formula, space group, case, method, VBM depth below vacuum [eV]
GdY15O24, C2, "(001) surface plane, top layer YO2, then O, 2 Y, O, YO2, YO3 and 2 Y, from the bulk band edges", r²SCAN, 5.21
Ca6As3P, P21/c, "(001) surface plane, top layer a half-occupied layer of Ca2As2, then 2 Ca, AsP, 2 Ca and Ca2As2, from the bulk band edges", HSE, 3.80
CuAlTeS, Cc, "(010) surface plane, top layer Cu, then TeS, from the bulk band edges", HSE, 5.91
Sc7Cl12, R3, "(11-20) surface plane, top layer Cl, then Cl and Cl, from the bulk band edges", HSE, 4.65
alpha-MnMoO4-type CrVO4, -, "(110) surface plane, top layer O, then O and Cr, from the bulk band edges", r2SCAN+U, 6.55
LaP5, P21/m, "(001) surface plane, top layer La, then 2 P, from the bulk band edges", r²SCAN, 3.51
HfSnO4, Cmmm, "(010) surface plane, top layer O, then HfSnO2, from the bulk band edges", r²SCAN, 8.33
InSiSe3, P-31m, "(0001) surface, ending in 3 Se over Si, from the bulk band edges", HSE, 6.33
Ba2La2Co4O11, Pmmm, "(001) surface, ending in Co2O3 over 2 O, from the bulk band edges", r²SCAN, 5.52
In4Se3, Pnnm, "(100) surface plane, top layer InSe2, then InSe, from the bulk band edges", r2SCAN+rVV10, 5.42
Sr2ZnAsP, Cmc21, "(010) surface plane, top layer Sr, then P, from the bulk band edges", HSE, 2.73
La4Bi2S9, Pnma, "(001) surface, ending in S over Bi, from the bulk band edges", r2SCAN+rVV10, 5.03